First-principles data

We ran r2SCAN+rVV10 on a surface Al atom (bonded to F and 4 O, and to O of the adsorbate; 1.7 Å below the adsorbate-free surface's top heavy atom) beside intact adsorbed H2O on amorphous Al₂O₃ with 7.2 F atoms/nm² (surface concentration Γ = 0.90 nm⁻²) (remark: one small patch, and a learned potential made the glass; the surface is metastable, as it has a lower form; a bond of the surface opens) and found that its r(Al-F) is 1.82 Å, its minimum bond distance r_min(Al–O) is 1.83 Å, its longest Al–O bond is 2.13 Å and its Al–O(ads) bond length is 1.95 Å.